First-principles data

## Ga$_8$P$_7$As (space group Fmm2), germanium-on-phosphorus substitution (Ge$_{P}$) (site 3 of 3), 1 in 14
HSE06 results
remark: doubtful: it includes the strain energy of another functional's geometry
substitutional energy: 1.91 eV